Simulation summary

formula & case & method & remark & result \\
\hline
one Sn atom on free-standing graphene with a four-atom hole (one C and its three neighbours) whose 6 rim atoms each carry one H & where it lands & r2SCAN+rVV10 & this method missed its lab check & perpendicular distance from the mid-plane of the sheet 1.67 angstrom \\
single Ar atom interacting with a perfect free-standing monolayer of 1H-MoSe2 & permeation TS & r2SCAN+rVV10 & - & perpendicular distance to the sheet mid-plane 0.00 angstrom; net atomic charge of Ar from Bader analysis -0.19 e; nearest-neighbor distance from guest Ar to sheet Mo 2.29 angstrom; pore widening, taken as the average in-plane shift of the nearest atoms away from the guest 0.38 angstrom; maximum displacement of the membrane atoms 0.38 angstrom; distortion energy of the sheet 4.07 eV \\